DFT results

With r2SCAN+SOC, we obtain for IrIn (100) in #12 (12.0 Å thick film) (remark: doubtful: it includes the strain energy of another functional's geometry) a surface energy σ of 1.56 J/m².